Crystal & Symmetry & Case & Theory & Remark & Isotropic part of the ¹⁷O hyperfine tensor [MHz] & A$_{dip}$(¹⁷O) (A∥ = A$_{iso}$ + 2A_dip) [MHz] \\
\hline
monoclinic hafnium dioxide & No. 14 & defect pair of Hf-site Sn and Hf-site Ti (Sn$_\text{Hf}$–Ti$_\text{Hf}$), charge +1, spin 1/2, about C1 symmetry, nucleus: O with 3 Hf at 2.15 to 2.24 Å and 1 Ti at 2.24 Å, 2.83 Å from the atom with the most spin & r²SCAN on HSE06 geometries & in a test radical the isotropic part was over 25% off the all-electron value & -3.73 & -3.76 \\